{"formula": "shorted thin-film capacitor of wurtzite-structured Al0.86B0.14N(0001) with V-terminated VN(111) as top and bottom electrodes", "case": "8 cation planes thick, ordered alloy with zigzag chains of the rarer cation, rock-salt VN strained to fit the film, single domain", "xc": "r2SCAN+rVV10", "remark": "not checked against measurements; an interface reacted", "mid-film out-of-plane polarization as a fraction of the bulk value [%]": 101}
{"formula": "MFM capacitor at 0 V (ferroelectric: Pca21 Hf0.5Zr0.5O2 (111), both electrodes: Ir (111))", "case": "6 cation planes thick, ordered alloy, fcc Ir strained to fit the film, abrupt single-domain model, polarization counted from cubic fluorite, with 1/2 O removed and 1/2 F added for each outermost cation at its top interface, polarized away from the top interface", "xc": "r2SCAN+rVV10", "remark": "not checked against measurements", "mid-film out-of-plane polarization as a fraction of the bulk value [%]": 112}
{"formula": "shorted metal-ferroelectric-metal structure of Pca2_1 Hf0.5Zr0.5O2(111) with Ru(0001) as top and bottom electrodes", "case": "6 cation planes thick, ordered alloy, hcp Ru strained to fit the film, abrupt single-domain model, polarization counted from cubic fluorite, with Sn in place of all the outermost cations at its top interface, polarized away from the top interface", "xc": "r2SCAN+rVV10", "remark": "not checked against measurements; the film became distorted at an interface", "mid-film out-of-plane polarization as a fraction of the bulk value [%]": 77}
{"formula": "ferroelectric o-phase (Pca21) Hf0.5Zr0.5O2 (001) layer between two grounded Ti-terminated TiN (111) contacts", "case": "8 cation planes thick, ordered alloy, at +1% biaxial strain, rock-salt TiN strained to fit the film, abrupt single-domain model, polarization counted from cubic fluorite", "xc": "r2SCAN+rVV10", "remark": "not checked against measurements", "mid-film out-of-plane polarization as a fraction of the bulk value [%]": 95}
{"formula": "short-circuited Pt(001)/PbZr0.5Ti0.5O3(001)/Pt(001) capacitor with a tetragonal P4mm film", "case": "16 cation planes thick, ending in (Zr,Ti)O2 below and PbO above, ordered alloy, fcc Pt strained to fit the film, abrupt single-domain model, polarized toward the top interface", "xc": "r2SCAN+rVV10", "remark": "not checked against measurements", "mid-film out-of-plane polarization as a fraction of the bulk value [%]": 99}